Calculated properties

Calculations on CaCdCu4O6 [No. 25] with GAM (remark: doubtful: it includes the strain energy of another functional's geometry) yield a ΔH_f of -0.76 eV per atom. With PBEsol, we obtain for NaAu3GeTe4 [No. 215] a ΔH_f of 0.03 eV per atom.